DFT results

Q: What does DFT-HSE06 give for Zr_Sc in orthorhombic perovskite LaScO3 (remark: further charges may be stable)?
A: The transition level above valence band (+1/0) is 5.37 eV and the transition level below conduction band (+1/0) is 0.47 eV.

Task: estimate the DFT-r2SCAN result for the (20-1) surface of Sr2Ca(BO3)2 [C2/m] (outermost layer O, subsurface B, from the bulk band edges).
Answer: ionization potential 5.82 eV

Task: estimate the r2SCAN with HSE06 band edges result for F_O in TiSn3O8 [Immm] (8m site at (0.24, 0, 0.19)) (remark: further charges may be stable).
Answer: unpaired electrons (charge +1) 0.00 and unpaired electrons (charge 0) 1

Q: What does r2SCAN+U give for the (110) surface of K3FeO3 [C2/m] (outermost layer O, subsurface K, from the bulk band edges)?
A: The electron affinity is 0.50 eV.

Q: What does r2SCAN+rVV10 give for neutral Va_Ca in Ca4Bi2Te [I-42d] (in the calcium-rich limit)?
A: The formation energy is 3.06 eV.

Task: estimate the DFT-HSE06 result for Ti vacancy in Cu2TiTe3 [C2/m].
Answer: transition level above valence band (0/-1) 0.01 eV, transition level below conduction band (0/-1) 0.38 eV, transition level above valence band (-1/-2) 0.05 eV and transition level below conduction band (-1/-2) 0.34 eV

Q: What does r2SCAN+rVV10 give for the (201) surface of BaPd2Se4 [P21/m] (outermost layer 3 Se, subsurface BaPdSe)?
A: The work function is 5.02 eV.

Q: What does r2SCAN+rVV10 give for Bi3SCl7 [P3m1]?
A: The exfoliation energy is 10.6 meV/Å², the exfoliation energy is 53 meV/atom and the exfoliation energy from a better stacking is 11.0 meV/Å².

Q: What does r2SCAN with HSE06 band edges give for C_Al in Al2CS [I-42d] (remark: further charges may be stable)?
A: The unpaired electrons (charge +1) is 0.00 and the unpaired electrons (charge 0) is 1.

Task: estimate the DFT-r2SCAN result for the (001) surface of SrCu2Sn2 [C2/m] (outermost layer Sn, subsurface Cu).
Answer: outer atoms move out from slab middle (Sn) -0.21 Å

Q: What does DFT-HSE06 give for Va_O in SrGaTaO5 [C2/c] (site (0.2, 0.44, 0.91), multiplicity 8, Wyckoff letter f) (remark: further charges may be stable)?
A: The transition level above valence band (+2/0) is 3.42 eV and the transition level below conduction band (+2/0) is 1.80 eV.

Q: What does DFT-r2SCAN give for the (100) surface of Cu2SiO3 [Imm2] (ending in Cu2SiO3 over Cu2SiO3)?
A: The outer atoms move out from slab middle (Cu) is -0.02 Å and the outer atoms move out from slab middle (Si) is -0.06 Å.

Q: What does DFT-HSE06 give for interstitial Mg in wadsleyite (Mg2SiO4) [Imma] (remark: further charges may be stable)?
A: The transition level above valence band (+2/0) is 5.28 eV and the transition level below conduction band (+2/0) is 1.35 eV.

Q: What does DFT-HSE06 give for Sc_Mg in NiAs-type MgTe [P63/mmc]?
A: The transition level above valence band (+1/0) is 1.50 eV and the transition level below conduction band (+1/0) is 0.01 eV.

Q: What does DFT-r2SCAN give for the (20-1) surface of monoclinic GaAlO3 [C2/m] (ending in half a plane of Al over 2 O)?
A: The computed gap at face is 3.99 eV.

Q: What does DFT-r2SCAN give for a dilute Au solute in Ti8ON7 [Fm-3m] (remark: it replaces N)?
A: The heat of solution at saturation is 5.58 eV and the change of volume is 16.3 Å³ per solute atom.

Task: estimate the DFT-HSE06 result for In on Li's site in ferroelectric LiNbO3 [R3c] (remark: further charges may be stable).
Answer: emission width at 300 K (hole capture at charge +1) 0.45 eV

Task: estimate the r2SCAN with HSE06 band edges result for Cu_Be in Cu2BeSnSe4 [I-4] (optimal growth conditions for forming the defect) (remark: further charges may be stable).
Answer: formation energy with Fermi level in mid gap 0.21 eV

Q: What does DFT-r2SCAN give for neutral Va_Er in ErPd2Si [Pnma] (in the erbium-rich limit)?
A: The unrelaxed formation energy is 3.81 eV and the change of net moment without 4f moments is 0.0 μB.

Q: What does DFT-r2SCAN give for the (001) surface of LaPt2Sn2 [P21/m] (ending in half a plane of La over Pt)?
A: The work function is 2.53 eV.

Q: What does PBE0 give for the (Cu_i + Al_Hf) complex in monoclinic HfO2?
A: The binding energy (positive if they attract) (Al_Hf(0) + Cu_i(+3) → Al_Hf–Cu_i(+3)) is 1.25 eV, the binding energy (positive if they attract) (Al_Hf(0) + Cu_i(+2) → Al_Hf–Cu_i(+2)) is 1.62 eV, the binding energy (positive if they attract) (Al_Hf(-1) + Cu_i(+2) → Al_Hf–Cu_i(+1)) is 1.56 eV, the binding energy (positive if they attract) (Al_Hf(-1) + Cu_i(+1) → Al_Hf–Cu_i(0)) is 1.14 eV and the binding energy (positive if they attract) (Al_Hf(-1) + Cu_i(-1) → Al_Hf–Cu_i(-2)) is 0.33 eV.

Q: What does DFT-HSE06 give for Mg_Cu in CuZn2InSe4 [I-42m]?
A: The transition level above valence band (+1/0) is 1.42 eV and the transition level below conduction band (+1/0) is 0.01 eV.

Q: What does r2SCAN+U give for CoZrF6 [R-3m]?
A: The nearest neighbours (Zr–F) is 2.01 Å and the nearest neighbours (Co–F) is 2.03 Å.

Task: estimate the r2SCAN with HSE06 band edges result for Eu on Hg's site in AgCuHgSiS4 [I-4].
Answer: transition level above valence band (+1/0) 0.71 eV and transition level below conduction band (+1/0) 0.75 eV

Task: estimate the DFT-r2SCAN result for the (110) surface of RbSm3F10 [Fm-3m] (outermost layer F (out of 5 F), subsurface 2 F, 2 Sm, 4 F (out of 5 F) and Rb2Sm2F6, from the bulk band edges) (remark: 4f levels left out).
Answer: electron affinity 0.36 eV

Q: What does r2SCAN+rVV10 give for the (110) surface of rock-salt DySb (outermost layer DySb, subsurface DySb)?
A: The tensile surface stress averaged over directions is 1.2 N/m.

Q: What does DFT-r2SCAN give for In and Sn on each other's sites in In3SnO6 [R-3] (charge: 0)?
A: The energy to exchange two nearby atoms is -0.59 eV.

Q: What does r2SCAN+rVV10 with HSE06 band edges give for S_Br in Hg2As3Br [C2/c] (optimal growth conditions for forming the defect)?
A: The formation energy with Fermi level at valence band top (charge +1) is 0.42 eV and the formation energy with Fermi level at valence band top (charge -1) is 1.61 eV.

Task: estimate the r2SCAN with HSE06 band edges result for Sn_Ca in CaSnF6 [Fm-3m] (remark: further charges may be stable).
Answer: transition level above valence band (+2/0) 4.35 eV and transition level below conduction band (+2/0) 3.75 eV

Task: estimate the r2SCAN+rVV10 with HSE06 band edges result for Va_H in C7H6N4Zn [C2/c] (8f position, fractional coordinates 0.01, 0.24, 0.88, with the compound's decomposition products as reservoirs).
Answer: formation energy with Fermi level at valence band top (charge +1) 0.22 eV, formation energy with Fermi level at valence band top (charge 0) 1.38 eV and formation energy with Fermi level at valence band top (charge -1) 5.61 eV

Q: What does DFT-HSE06 give for the (100) surface of YSnF7 [P21] (outermost layer F, subsurface F and F, from the bulk band edges)?
A: The electron affinity is 4.48 eV.

Q: What does r2SCAN with HSE06 band edges give for Va_B in wurtzite BN?
A: The zero phonon line (electron capture at charge -2) is 2.82 eV, the relaxation energy (electron capture at charge -2) is 0.52 eV, the mean phonon energy (electron capture at charge -2) is 139 meV, the lower bound on the Huang Rhys factor (electron capture at charge -2) is 3.7, the classical barrier to nonradiative capture (electron capture at charge -2) is 2.57 eV and the emission peak if radiative (electron capture at charge -2) is 2.31 eV.